Calculated properties

Q: What does rev-vdW-DF2 give for surface-bound WOCl₄ on silicon-terminated tetragonal WSi₂(112) (remark: some starts fell apart, so it may be short-lived)?
A: The shortest W-Si distance (adsorbate W, surface Si) is 2.53 Å, the shortest adsorbate-surface W-W bond length is 3.40 Å, the shortest Cl-Si distance (adsorbate Cl, surface Si) is 2.17 Å, the shortest O-Si distance (adsorbate O, surface Si) is 1.75 Å, the r_max(W–Cl), adsorbate-internal bonds is 2.78 Å and the internal W-O bond length of the adsorbate is 1.84 Å.